Ca2VIr3(10-10) surface (No. 194), 9.5 Å film | HSE06 hybrid DFT | vacuum work function: 3.0 eV
La2AgCu (Pmn21), (010) surface, 7.5 Å film | HSE06 hybrid DFT | vacuum work function: 2.4 eV